Task: estimate the GGA-PBEsol result for tetragonal Y2CoPdC (space group P4/mmm) (+2% (001) biaxial strain).
Answer: mean atomic volume 18 Å³ per atom